## clean Ru(0001) surface, band of the C-H stretch of CH3 bonded to N (the 2nd highest in wavenumber of 3 such; one mode per cell) at the reacting site after the step SiMe3* → SiMe2* + Me* (earlier: SiMe3(NMe2) dissociates at its bond to NMe2), supercell cross-section 1.0 nm²
r²SCAN+rVV10 results
remark: such values missed their lab check in r2SCAN+rVV10; the product may have lower forms
harm. freq.: 2859 cm⁻¹
anharmonicity-corrected wavenumber (Morse model): 2722 cm⁻¹
harmonic frequency with H replaced by D: 2068 cm⁻¹

## (110) ZnF<sub>2</sub>, ligand transfer F* + Hacac → acac* + HF, which hands acac to a top Zn atom (originally bonded to 5 F), 1.65 nm^2 surface supercell
r²SCAN+rVV10 results
remark: not checked against measurements; the product has a lower form
reaction energy ΔE = E(separated products) − E(separated reactants): 0.07 eV
product desorption energy: 0.97 eV